DFT results

Cr2CuS4 (space group C2/m, no. 12) by LDA (remark: not the ground state; doubtful: it includes the strain energy of another functional's geometry) => energy relative to the I41/amd phase 14.28 meV per atom
CuCl (space group P42/ncm) by optB86b-vdW (remark: doubtful: it includes the strain energy of another functional's geometry) => energy relative to the I41/amd phase -6.41 meV per atom